DFT results

formula & space group & functional & result \\
\hline
C$_{7}$H$_{5}$BrO$_{3}$ & #2 & r2SCAN+rVV10 & nearest neighbours (H–O) 0.99 Å; nearest neighbours (C–H) 1.08 Å; nearest neighbours (C–O) 1.25 Å; nearest neighbours (C–C) 1.38 Å; nearest neighbours (C–Br) 1.90 Å \\
C$_{34}$H$_{35}$N$_{3}$O$_{2}$ & #1 & HSE06 hybrid DFT & calculated band gap 3.97 eV \\
Sr6YAl(BO3)6 & R-3 & r2SCAN shifted to the HSE06 gap & onset of direct absorption at 1 per μm 7.39 eV; calculated onset above band gap 0.57 eV; onset of direct absorption at 10 per μm 7.57 eV; direct absorption at 589 nm 0.00 per μm; efficiency of an ideal solar cell 0.5 μm thick by direct absorption 0.0 % \\
InNiO$_{3}$ & #62 & r2SCAN+U & mean Bader charge (Ni) 1.45 e; mean Bader charge (In) 1.99 e; mean Bader charge (O) -1.14 e \\
TbGdCl$_{6}$ & #5 & r2SCAN+rVV10 & hole density of states mass 1.4 m_e; effective density of valence states at 300 K 4.2e+19 per cm³; distance to the next valence band of its spin 0.21 eV; distance to the valence top of the other spin 0.13 eV \\
SnBa$_{5}$Cl$_{5}$ & #12 & r2SCAN+rVV10 & states at Fermi level with spin-orbit coupling 0.29 per eV per atom \\
NbLaN$_{2}$ & #62 & r2SCAN meta-GGA & nearest neighbours (Nb–N) 2.13 Å; nearest neighbours (La–N) 2.54 Å \\
C$_{12}$H$_{12}$O$_{3}$ & #2 & r2SCAN+rVV10 & volume 8.7 Å³ per atom \\